Calculated properties

revTPSS gives BaO9Si3Sr2 (R3m, #160) (remark: doubtful: it includes the strain energy of another functional's geometry) a ΔE_mix vs. R-3m BaSiO3 and R-3m SrSiO3 of 10.97 meV/atom.